Sc-substituted polar orthorhombic HfO₂ with Sc on 6.25% of cation sites and 1.56% of the O sites vacant to compensate it, (001) film at 0% biaxial strain, one quasi-random Hf30Sc2O63 cell, lowest unconstrained path found for polarization reversal in 32 formula units by r2SCAN+rVV10 → volume per cation site (at the transition state) 33.21 Å³, theoretical band gap (at the transition state) 4.12 eV
wurtzite AlN with 4.17% Zn on the cation sublattice and 4.17% O on the anion sublattice, stress-free, one quasi-random Al46Zn2N46O2 cell, lowest unconstrained path found for polarization reversal in 48 formula units by r2SCAN+rVV10 → volume per cation site (at the transition state) 21.27 Å³, c/a ratio (at the transition state) 1.620, theoretical band gap (at the transition state) 4.02 eV
zinc blende GaN with Be on 16.7% of the cation sites and Si on 16.7% of the cation sites, stress-free, one quasi-random Ga32Be8Si8N48 cell by r2SCAN+rVV10 → volume per cation site 20.58 Å³
wurtzite ZnO with Mn on 4.17% of the cation sites, stress-free, one quasi-random Zn46Mn2O48 cell, lowest unconstrained path found for polarization reversal in 48 formula units by r2SCAN+rVV10 → volume per cation site (at the transition state) 24.04 Å³, c/a ratio (at the transition state) 1.608, theoretical band gap (at the transition state) 0.20 eV
Be-substituted polar orthorhombic ZrO₂ with Be on 3.12% of cation sites and 1.56% of the O sites vacant to compensate it, clamped to the polar phase's (111) plane at -2% biaxial strain, in its own lowest orientation, one quasi-random Zr31BeO63 cell by r2SCAN+rVV10 → volume per cation site 33.09 Å³, mean in-plane stress (positive if tensile) -8.0 GPa
La,V-codoped polar orthorhombic Hf₀.₅Zr₀.₅O₂ (Pca2₁) with 9.38% La and 9.38% V on the cation sites, stress-free, one quasi-random Hf13Zr13La3V3O64 cell by r2SCAN+rVV10 (remark: the polar phase is strongly distorted) → volume per cation site 34.91 Å³, mean polar displacement of the anions from their fluorite sites 0.171 Å
(Be, Hf)-codoped w-GaN with Be on 16.7% and Hf on 16.7% of cation sites, stress-free, one quasi-random Ga32Be8Hf8N48 cell, uniform polarization reversal through the layered hexagonal structure by r2SCAN+rVV10 → volume per cation site (at the transition state) 22.30 Å³, c/a ratio (at the transition state) 1.437, theoretical band gap (at the transition state) 1.60 eV
antipolar orthorhombic (Pbca) ZrO2 with Ga on 6.25% of the cation sites and compensating vacancies on 1.56% of the O sites, clamped to the polar phase's (111) plane at -3% biaxial strain, in its own lowest orientation, one quasi-random Zr30Ga2O63 cell by r2SCAN+rVV10 → volume per cation site 32.45 Å³, mean in-plane stress (positive if tensile) -11.4 GPa